* gaseous Al(OiPr), name: isopropoxoaluminium: binary-encounter-Bethe (BEB) theory on Hartree-Fock orbitals with an ωB97M-V threshold (remark: this method missed its lab check) maximum total EI cross section 12.4 Å²
* gaseous InF3(thf), name: trifluoro(tetrahydrofuran)indium: binary-encounter-Bethe (BEB) theory on Hartree-Fock orbitals with an ωB97M-V threshold (remark: this method missed its lab check) maximum total EI cross section 16.2 Å²
* gaseous AlCl2(NEtMe), name: dichloro(ethylmethylamido)aluminium: binary-encounter-Bethe (BEB) theory on G0W0 levels//ωB97X-D3(BJ) (remark: this method missed its lab check) maximum total EI cross section 20.5 Å²
* gaseous Sb(NH2)3, name: triamidoantimony: binary-encounter-Bethe (BEB) theory on G0W0 levels//ωB97X-D3(BJ) (remark: this method missed its lab check) maximum total EI cross section 13.4 Å²
* gaseous Al(OiPr)3, name: triisopropoxoaluminium: binary-encounter-Bethe (BEB) theory on G0W0 levels//ωB97X-D3(BJ) (remark: this method missed its lab check) maximum total EI cross section 34.2 Å²
* gaseous SeH(OiPr), name: hydrido(isopropoxo)selenium: binary-encounter-Bethe (BEB) theory on G0W0 levels//ωB97X-D3(BJ) (remark: this method missed its lab check) maximum total EI cross section 15.1 Å²
* gaseous PCl2(OEt), name: dichloro(ethoxy)phosphine: binary-encounter-Bethe (BEB) theory on Hartree-Fock orbitals with an ωB97M-V threshold (remark: this method missed its lab check) maximum total EI cross section 15.3 Å²
* gaseous BaMe, name: methylbarium: binary-encounter-Bethe (BEB) theory on Hartree-Fock orbitals with an ωB97M-V threshold (remark: this method missed its lab check; too low, as an outer core shell is left out) maximum total EI cross section 11.0 Å²
* gaseous Sn(tBu), name: (tert-butyl)tin: binary-encounter-Bethe (BEB) theory on Hartree-Fock orbitals with an ωB97M-V threshold (remark: this method missed its lab check) maximum total EI cross section 15.7 Å²
* gaseous SnMe3(NH2), name: amidotrimethyltin: binary-encounter-Bethe (BEB) theory on Hartree-Fock orbitals with an ωB97M-V threshold (remark: this method missed its lab check) maximum total EI cross section 15.4 Å²
* gaseous BH2(OSiMe3), name: (trimethylsiloxy)borane: binary-encounter-Bethe (BEB) theory on G0W0 levels//ωB97X-D3(BJ) (remark: this method missed its lab check) maximum total EI cross section 16.7 Å²
* gaseous Al(NH2), name: amidoaluminium: binary-encounter-Bethe (BEB) theory on Hartree-Fock orbitals with an ωB97M-V threshold (remark: this method missed its lab check) maximum total EI cross section 6.27 Å²
* gaseous Rh(allyl)2, name: bis(allyl)rhodium: binary-encounter-Bethe (BEB) theory on G0W0 levels//ωB97X-D3(BJ) (remark: not checked against measurements) maximum total EI cross section 24.3 Å², electron impact energy at maximum σ_ion 70 eV
* gaseous SnH3(SMe), name: trihydrido(methanethiolato)tin: binary-encounter-Bethe (BEB) theory on Hartree-Fock orbitals with an ωB97M-V threshold (remark: this method missed its lab check) maximum total EI cross section 11.9 Å²
* gaseous Hf(NH2)2(NMe2)2, name: diamidobis(dimethylamido)hafnium: binary-encounter-Bethe (BEB) theory on G0W0 levels//ωB97X-D3(BJ) (remark: not checked against measurements) maximum total EI cross section 28.8 Å², electron impact energy at maximum σ_ion 72 eV
* gaseous BH3(PH3), name: trihydrido(phosphine)boron: binary-encounter-Bethe (BEB) theory on G0W0 levels//ωB97X-D3(BJ) (remark: this method missed its lab check) maximum total EI cross section 8.36 Å²
* gaseous AsO2H, name: hydridodioxoarsenic: binary-encounter-Bethe (BEB) theory on Hartree-Fock orbitals with an ωB97M-V threshold (remark: this method missed its lab check) maximum total EI cross section 6.00 Å²
* gaseous AlCl(NH3), name: amminechloroaluminium: binary-encounter-Bethe (BEB) theory on G0W0 levels//ωB97X-D3(BJ) (remark: this method missed its lab check) maximum total EI cross section 11.0 Å²
* gaseous CoF(iPr-amd), name: (N,N'-diisopropylacetamidinato)fluorocobalt: binary-encounter-Bethe (BEB) theory on Hartree-Fock orbitals with an ωB97M-V threshold (remark: not checked against measurements; its ionization threshold is unsure) maximum total EI cross section 26.5 Å², electron impact energy at maximum σ_ion 86 eV
* gaseous InH2(NMe2), name: (dimethylamido)dihydridoindium: binary-encounter-Bethe (BEB) theory on G0W0 levels//ωB97X-D3(BJ) (remark: this method missed its lab check) maximum total EI cross section 14.1 Å²
* gaseous AlCl2(OMe), name: dichloro(methoxo)aluminium: binary-encounter-Bethe (BEB) theory on G0W0 levels//ωB97X-D3(BJ) (remark: this method missed its lab check) maximum total EI cross section 13.7 Å²
* gaseous GeCl4(PMe3), name: tetrachloro(trimethylphosphine)germanium: binary-encounter-Bethe (BEB) theory on Hartree-Fock orbitals with an ωB97M-V threshold (remark: this method missed its lab check) maximum total EI cross section 26.6 Å²
* gaseous Ti(NH2)2(NMe2), name: diamido(dimethylamido)titanium: binary-encounter-Bethe (BEB) theory on G0W0 levels//ωB97X-D3(BJ) (remark: not checked against measurements) maximum total EI cross section 19.1 Å², electron impact energy at maximum σ_ion 74 eV
* gaseous SbCl2(OSiMe3), name: dichloro(trimethylsiloxo)antimony: binary-encounter-Bethe (BEB) theory on G0W0 levels//ωB97X-D3(BJ) (remark: this method missed its lab check) maximum total EI cross section 25.5 Å²
* gaseous GeMeI, name: iodo(methyl)germanium: binary-encounter-Bethe (BEB) theory on G0W0 levels//ωB97X-D3(BJ) (remark: this method missed its lab check) maximum total EI cross section 13.1 Å²
* gaseous BeMe, name: methylberyllium: binary-encounter-Bethe (BEB) theory on G0W0 levels//ωB97X-D3(BJ) (remark: this method missed its lab check) maximum total EI cross section 5.72 Å²
* gaseous TeCl(SMe), name: chloro(methanethiolato)tellurium: binary-encounter-Bethe (BEB) theory on Hartree-Fock orbitals with an ωB97M-V threshold (remark: this method missed its lab check) maximum total EI cross section 14.5 Å²
* gaseous V(NEtMe)2, name: bis(ethylmethylamido)vanadium: binary-encounter-Bethe (BEB) theory on G0W0 levels//ωB97X-D3(BJ) (remark: not checked against measurements) maximum total EI cross section 28.9 Å², electron impact energy at maximum σ_ion 73 eV
* gaseous IrMe(CO)3, name: tricarbonyl(methyl)iridium: binary-encounter-Bethe (BEB) theory on G0W0 levels//ωB97X-D3(BJ) (remark: not checked against measurements) maximum total EI cross section 19.1 Å², electron impact energy at maximum σ_ion 80 eV
* gaseous P(vinyl)2, name: divinylphosphorus: binary-encounter-Bethe (BEB) theory on Hartree-Fock orbitals with an ωB97M-V threshold (remark: this method missed its lab check) maximum total EI cross section 13.0 Å²
* gaseous In(iPr)3, name: triisopropylindium: binary-encounter-Bethe (BEB) theory on G0W0 levels//ωB97X-D3(BJ) (remark: this method missed its lab check) maximum total EI cross section 32.7 Å²
* gaseous BMe2(hfac), name: (hexafluoroacetylacetonato)dimethylborane: binary-encounter-Bethe (BEB) theory on Hartree-Fock orbitals with an ωB97M-V threshold (remark: this method missed its lab check) maximum total EI cross section 21.6 Å²